## InBr3 adsorbed on hydroxylated α-Al2O3(0001), with 15.3 bridging OH per nm², coverage 0.73 per nm², intact
ωB97M-V//r2SCAN+rVV10 results
remark: not checked against measurements; counts from the monomer, though the vapour can be largely dimers
adsorbate binding energy E_b (more negative = stronger binding): -2.42 eV

## ZrCl4 adsorbed on bare α-quartz SiO2(0001), closed by siloxane bridges, coverage 0.70 per nm², intact
HSE06-D3//r2SCAN+rVV10 results
remark: not checked against measurements
adsorbate binding energy E_b (more negative = stronger binding): -0.57 eV

## MeNH2 adsorbed on Si(100)-(2×1), with one Cl on each dimer atom, adsorbed without dissociation, 0.85/nm²
r2SCAN+rVV10 results
remark: not checked against measurements
adsorbate binding energy E_b (more negative = stronger binding): -0.40 eV